DFT results

Task: estimate the DFT-HSE06 result for gallium on the arsenic site near the HfO₂/GaAs(110) interface (interface 1 (HfO₂ on the upper (110) face of GaAs), 7.3 Å into GaAs, bonded to 4 Ga) (remark: one site in one model; this method missed its lab check).
Answer: +1/0 trap level above the GaAs valence band edge 0.00 eV, EC − Et (+1/0, GaAs) 1.25 eV, thermodynamic charge-state transition energy (+1/0) measured from the valence band top of amorphous HfO₂ 3.39 eV, thermodynamic transition level (+1/0), energy below the conduction band minimum of amorphous HfO₂ 2.16 eV, 0/-1 trap level above the GaAs valence band edge 0.37 eV and EC − Et (0/-1, GaAs) 0.88 eV

Task: estimate the DFT-r2SCAN result for C on Si's site next to interstitial F in 4H-SiC [P63mc] (on the hexagonal site of Si, net spin 1 μB at charge 0 and 0 μB at charge -1, in a metastable form at charge -1) (remark: one charge is never the lowest (negative U); the pair isn't bound at some charges; such values missed their lab check).
Answer: Franck–Condon relaxation energy in charge state 0 after a vertical transition from charge state -1 0.93 eV, Huang–Rhys factor S for relaxation in charge state 0 from the geometry of charge state -1 23, effective harmonic phonon energy of the q = 0 potential energy curve in the 0/-1 configuration coordinate diagram 38 meV, Franck–Condon relaxation energy in charge state -1 after a vertical transition from charge state 0 0.46 eV, Huang–Rhys factor S for relaxation in charge state -1 from the geometry of charge state 0 12 and effective harmonic phonon energy of the q = -1 potential energy curve in the 0/-1 configuration coordinate diagram 32 meV

Task: estimate the HSE06 ΔSCF on r2SCAN geometries result for a Zn atom (with a share of the trapped electrons; neighbours O at 1.89, 1.95 and 2.11 Å; nearest metal Ga at 2.45 Å; 1.95 Å from the defect) at an O vacancy (charge 0; the missing O was bonded to 1 In, 1 Ga and 2 Zn; nearest metals Ga at 1.3 Å, Zn at 1.8 Å, Zn at 1.9 Å, In at 2.4 Å and In at 3.3 Å) in amorphous InGaZnO_x (In/Ga/Zn molar ratio 2/3/1) (remark: not checked against measurements; a learned potential made the glass).
Answer: ΔEB(Zn 2p) with respect to the pristine-film Zn average -0.01 eV

Task: estimate the HISS result for the •Si≡Si3 defect near the HfSiO₄/Si(001) interface (0.6 Å into the Si from interface 1, the upper (001) face of Si against HfSiO4, total charge 0, reaction: Si• + HCl → Si-Cl + H) (remark: one path at one site in one model; not checked against measurements).
Answer: reaction energy referenced to isolated reactants, with the products fully separated 1.08 eV